Calculated properties

Compound, Symmetry, Case, Functional, Result
WSnS4, Pmma, -, PBE+D3(BJ), longest S bond length in the first coordination shell 2.433 angstrom
Cd2MnS3, Imm2, -, GGA-PBEsol, longest S bond length in the first coordination shell 2.521 angstrom
TaMo3S6Se2, Imm2, -1% uniaxial strain parallel to [100], PBE+D3(BJ), longest S bond length in the first coordination shell 2.447 angstrom; ⟨ε⊥⟩ 0.172 %
GeAs2STe3, Imm2, P = 2 GPa, GGA-PBE, longest S bond length in the first coordination shell 2.341 angstrom; volumetric strain -4.894 %
BeS2, Cccm, -, GGA-PBEsol, longest S bond length in the first coordination shell 2.102 angstrom
Pb4S2SeTe, Pm, +2.25% biaxial strain in the (100) plane, rev-vdW-DF2, longest S bond length in the first coordination shell 3.223 angstrom; perpendicular strain ε⊥ along the (100) normal -2.235 %
TiSO5, Pnma, (100)-plane biaxial strain: -0.8%, GGA-PBE, longest S bond length in the first coordination shell 1.486 angstrom; perpendicular strain ε⊥ along the (100) normal 0.548 %
SrCoOS, Pmmm, -, GGA-PBE, longest S bond length in the first coordination shell 2.278 angstrom
BiSbSTe2, Cm, (100)-plane biaxial strain: +1.6%, PBE+D3(BJ), longest S bond length in the first coordination shell 3.038 angstrom; perpendicular strain ε⊥ along the (100) normal -1.769 %
MgZn5S6, Cm, +2% uniaxial strain parallel to [001], GGA-PBE, longest S bond length in the first coordination shell 2.462 angstrom; ⟨ε⊥⟩ -0.645 %
ZnCd3S4, Cm, +3% uniaxial strain along [001], GGA-PBEsol, longest S bond length in the first coordination shell 2.566 angstrom; ⟨ε⊥⟩ -1.044 %
TaMo3S5Te3, Pm, +1.6% uniaxial strain parallel to [100], r2SCAN+D3(BJ), longest S bond length in the first coordination shell 2.470 angstrom
TiSn3S4Se4, C2/m, -1.2% uniaxial strain parallel to [001], r²SCAN, longest S bond length in the first coordination shell 2.601 angstrom; ⟨ε⊥⟩ 0.292 %
Ge4S2SeTe, Pm, (001)-plane biaxial strain: +1%, rev-vdW-DF2, longest S bond length in the first coordination shell 2.517 angstrom; perpendicular strain ε⊥ along the (001) normal -0.596 %
Ti3SeS2, Cm, -0.8% uniaxial strain parallel to [100], GGA-PBEsol, longest S bond length in the first coordination shell 2.510 angstrom; ⟨ε⊥⟩ 0.161 %
WMoS2Se2, Cm, +1.6% uniaxial strain parallel to [010], PBE+D3(BJ), longest S bond length in the first coordination shell 2.420 angstrom; ⟨ε⊥⟩ -0.346 %
W3S5Se, Cm, +3% biaxial strain in the (001) plane, PBE+D3(BJ), longest S bond length in the first coordination shell 2.434 angstrom; perpendicular strain ε⊥ along the (001) normal -1.529 %
W2SSe3, P2/m, +1% biaxial strain in the (001) plane, PBE+D3(BJ), longest S bond length in the first coordination shell 2.419 angstrom; perpendicular strain ε⊥ along the (001) normal -0.373 %
LiCuZrS3, Cmcm, (001)-plane biaxial strain: +1.5%, GGA-PBE, longest S bond length in the first coordination shell 2.333 angstrom; perpendicular strain ε⊥ along the (001) normal -0.398 %
AlTaS4, Cmmm, -, GGA-PBEsol, longest S bond length in the first coordination shell 2.533 angstrom
α-MnSO4, -, (100)-plane biaxial strain: +1.5%, GGA-PBE, longest S bond length in the first coordination shell 1.512 angstrom; perpendicular strain ε⊥ along the (100) normal -0.890 %
CuBiS2, Pnma, +1.2% biaxial strain in the (001) plane, GGA-PBE, longest S bond length in the first coordination shell 2.608 angstrom
Ge4SSe3, Pm, -1% biaxial strain in the (001) plane, rev-vdW-DF2, longest S bond length in the first coordination shell 2.496 angstrom; perpendicular strain ε⊥ along the (001) normal 0.359 %
Ga2TeS, Fmmm, P = 3 GPa, r²SCAN, longest S bond length in the first coordination shell 2.293 angstrom; volumetric strain -8.681 %
HgGa2S4, Ama2, (001)-plane biaxial strain: +1.2%, r²SCAN, longest S bond length in the first coordination shell 2.558 angstrom; perpendicular strain ε⊥ along the (001) normal -1.406 %
InSbS4, Cmmm, P = 2 GPa, GGA-PBEsol, longest S bond length in the first coordination shell 2.654 angstrom; volumetric strain -3.010 %
WSSe, Cm, (100)-plane biaxial strain: -1.6%, PBE+D3(BJ), longest S bond length in the first coordination shell 2.409 angstrom; perpendicular strain ε⊥ along the (100) normal 0.588 %
Na5LiS6, Amm2, (010)-plane biaxial strain: +2.4%, GGA-PBEsol, longest S bond length in the first coordination shell 2.166 angstrom; perpendicular strain ε⊥ along the (010) normal -1.480 %
Na2KS3, Amm2, +0.75% uniaxial strain parallel to [100], GGA-PBE, longest S bond length in the first coordination shell 2.152 angstrom; ⟨ε⊥⟩ -0.162 %
CuTaS3, Pnma, -0.75% uniaxial strain along [001], GGA-PBEsol, longest S bond length in the first coordination shell 2.667 angstrom
BaPbN2C2S2Cl2, Pm, -2.4% uniaxial strain parallel to [010], GGA-PBEsol, longest S bond length in the first coordination shell 1.626 angstrom; ⟨ε⊥⟩ 1.145 %
PbHfS3, Pnma, -0.5% uniaxial strain parallel to [010], GGA-PBE, longest S bond length in the first coordination shell 2.727 angstrom; ⟨ε⊥⟩ 0.182 %